| crystal | space group | system | theory | remark | surface energy [J/m2] | experiment |
|---|---|---|---|---|---|---|
| Ni$_{4}$GeSi(010) surface | Pmn2$_{1}$, #31 | film thickness 5.0 Å | PET-OMat-S (machine-learned potential) | - | 1.79 | - |
| Nb$_{2}$AsP(010) surface | Imm2, #44 | film thickness 5.1 Å | optB88-vdW | - | 2.58 | - |
| zinc-blende AlN(110) surface | - | film thickness 18.6 Å | GGA-PBEsol | - | 2.43 | - |
| GaInO$_{3}$(0001) surface | R$\bar{3}$, #148 | film thickness 9.4 Å | GGA-PBEsol | - | 1.16 | - |
| Sn4As3 | R-3m | (10-11) surface, 3.6 Å film | r2SCAN meta-GGA | doubtful: it includes the strain energy of another functional's geometry | 0.55 | - |
| Zn$_{3}$SeTe$_{2}$(11$\bar{2}$0) surface | P3m1, #156 | film thickness 8.5 Å | PET-OMAD-S (machine-learned potential) | - | 0.30 | - |
| MnP-type NiSi(001) surface | Pnma, #62 | film thickness 14.1 Å | GGA-PBE | - | 1.91 | - |
| HfZrO$_{4}$(110) surface | I4$_{1}$/a, #88 | film thickness 3.6 Å | GGA-PBE | doubtful: it includes the strain energy of another functional's geometry | 0.90 | - |
| Co | Fm-3m | (111) surface, 4.0 Å film | WC | doubtful: it includes the strain energy of another functional's geometry | 2.39 | Co (Fm-3m): mean surface energy = 1.95 J/m² (solid at melting point) |
| TiRhCoAl(110) surface | P4mm, #99 | film thickness 8.5 Å | GGA-PBEsol | - | 1.86 | - |
| TiSi(100) surface | Cmmm, #65 | film thickness 9.0 Å | SevenNet-l3i5 (machine-learned potential) | - | 1.39 | - |
| NaCl-type HfC(001) surface | - | film thickness 11.6 Å | DFT-LDA | doubtful: it includes the strain energy of another functional's geometry | 2.15 | HfC (phase not stated): mean surface energy = 1.825 J/m² (1773 K, multiphase equilibrium) |
| InScO$_{3}$(10$\bar{1}$0) surface | P6$_{3}$/mmc, #194 | film thickness 9.0 Å | DFT-LDA | doubtful: it includes the strain energy of another functional's geometry | 1.36 | - |
| Hf2N2S | P63/mmc | (11-20) surface, 7.1 Å film | SevenNet-l3i5 (machine-learned potential) | - | 1.22 | - |
| WMo2 | Cmcm | (001) surface, 4.4 Å film | DFT-LDA | doubtful: it includes the strain energy of another functional's geometry | 3.38 | - |
| CoAuSi$_{2}$(100) surface | Pmn2$_{1}$, #31 | film thickness 5.3 Å | GGA-PBEsol | doubtful: it includes the strain energy of another functional's geometry | 1.53 | - |